PbIn<sub>2</sub>Br<sub>6</sub> (space group R3, rhombohedral) | hybrid DFT (HSE06) (remark: doubtful: it includes the strain energy of another functional's geometry) | formation energy -0.96 eV/atom
NaSbSe<sub>3</sub> (space group C2/m, monoclinic) | hybrid DFT (HSE06) | formation energy -0.46 eV/atom
purple plague (AuAl2) (space group Fm-3m) | vdW-DF | formation energy -0.42 eV/atom; vs expt.: formation enthalpy = -30.2 kcal/mol, or -0.437 eV/atom (298 K)
Pt<sub>2</sub>SnS<sub>6</sub> (space group C2/m, monoclinic) | HSE06+D3(BJ) | formation energy -0.57 eV/atom
Zn<sub>2</sub>GeSiSbP<sub>3</sub> (space group P1, triclinic) | DFT (PBEsol) | formation energy -0.15 eV/atom
Mg4NiRh (space group Cmmm) | DFT (PBEsol) | formation energy -0.23 eV/atom
BiInTe<sub>2</sub> (space group R-3m, rhombohedral) | DFT (r2SCAN) | formation energy -0.29 eV/atom
AlZn<sub>2</sub>Rh<sub>4</sub>Hf (space group P4/mmm, tetragonal) | DFT (r2SCAN) | formation energy -0.89 eV/atom
VRb<sub>2</sub>I<sub>3</sub>F (space group Immm, orthorhombic) | hybrid DFT (HSE06) | formation energy -1.82 eV/atom
Cd2Mn2SeTe3 (space group P3m1) | DFT-LDA (remark: not the ground state; doubtful: it includes the strain energy of another functional's geometry) | formation energy 0.01 eV/atom
GaAlN2 (space group P3m1) | RPA@r²SCAN | formation energy -1.12 eV/atom
ZnHgCd<sub>2</sub>SeS<sub>3</sub> (space group Pmm2, orthorhombic) | MACE-MPA-0 (machine-learned potential) | formation energy -0.54 eV/atom
GaRu<sub>8</sub> (space group I4/mmm, tetragonal) | SevenNet-l3i5 (machine-learned potential) | formation energy 0.04 eV/atom
MgCs<sub>2</sub>H<sub>4</sub> (space group I4/mmm, tetragonal) | PET-MAD-S 1.6+D3(BJ) (machine-learned potential) | formation energy -0.34 eV/atom
HfRh4Zn2Si (space group P4/mmm) | DFT (PBEsol) | formation energy -0.79 eV/atom
NaKPdH2 (space group I4mm) | hybrid DFT (HSE06) (remark: doubtful: it includes the strain energy of another functional's geometry) | formation energy -0.31 eV/atom
GaLaSe<sub>2</sub> (space group Pmn2<sub>1</sub>, orthorhombic) | hybrid DFT (HSE06) | formation energy -1.55 eV/atom
HgInF<sub>3</sub> (space group Pm-3m, cubic) | DFT-LDA | formation energy -1.54 eV/atom
BeSiSb<sub>2</sub> (space group I-42d, tetragonal) | DFT (r2SCAN) | formation energy 0.03 eV/atom
Ga<sub>2</sub>CaS<sub>4</sub> (space group Cccm, orthorhombic) | PET-OMat-S (machine-learned potential) | formation energy -1.11 eV/atom
W<sub>2</sub>TaNbSi<sub>2</sub> (space group Fmm2, orthorhombic) | r²SCAN+SOC | formation energy -0.37 eV/atom
Rh<sub>4</sub>S<sub>3</sub>OCl<sub>4</sub> (space group P3m1, trigonal) | DFT-LDA (remark: doubtful: it includes the strain energy of another functional's geometry) | formation energy -0.69 eV/atom
VGaO<sub>4</sub> (space group Cmcm, orthorhombic) | MS-B86bl | formation energy -1.99 eV/atom
AcSr<sub>2</sub>NaTe<sub>2</sub>Se<sub>2</sub> (space group P2/m, monoclinic) | DFT (PBEsol) | formation energy -1.69 eV/atom
Bi<sub>4</sub>S<sub>3</sub>OCl<sub>4</sub> (space group P3m1, trigonal) | DFT-LDA (remark: doubtful: it includes the strain energy of another functional's geometry) | formation energy -0.84 eV/atom
Y<sub>3</sub>B<sub>2</sub> (space group R-3m, rhombohedral) | rVV10 | formation energy 0.13 eV/atom
Al<sub>2</sub>RhRu<sub>2</sub>Ti (space group P4mm, tetragonal) | hybrid DFT (HSE06) | formation energy -1.08 eV/atom
PtZn2 (space group P-3m1) | hybrid DFT (HSE06) | formation energy -0.33 eV/atom
RuWTa<sub>2</sub> (space group Fm-3m, cubic) | RPA@r²SCAN | formation energy -0.30 eV/atom
MoVNb<sub>2</sub> (space group Fm-3m, cubic) | hybrid DFT (HSE06) | formation energy -0.03 eV/atom
Al<sub>3</sub>As<sub>2</sub>Sb (space group Imm2, orthorhombic) | PET-OMat-S (machine-learned potential) | formation energy -0.35 eV/atom
GaHg<sub>2</sub>CuS<sub>4</sub> (space group I-4, tetragonal) | DFT (PBEsol) | formation energy -0.41 eV/atom